Simulation summary

| crystal | symmetry | functional | remark | lowest optical phonon at the zone centre (negative if imaginary) [cm⁻¹] |
|---|---|---|---|---|
| PbSr$_3$Te$_4$ | #123 | PET-OMAD-S (machine-learned potential) | - | 21.16 |
| MgNi2In | P63/mmc | PET-OMat-S (machine-learned potential) | - | 89.16 |
| AgPdSrSi$_2$ | #119 | DFT-PBEsol | - | 89.53 |
| InAuSc | #194 | PET-OMat-S (machine-learned potential) | - | 31.34 |
| Al$_2$NiTi | #63 | MEAM (force field) | doubtful: it relaxed to a cell whose proportions differ from the given one's by over 8% | 146.7 |
| In2PSb | C2 | PET-OMat-S+D3(BJ) (machine-learned potential) | - | 43.11 |
| CoFe$_5$Mn$_2$ | #160 | DFT-PBEsol | - | 82.22 |
| RuRhNi2 | I-4m2 | DFT-PBEsol | - | 192.6 |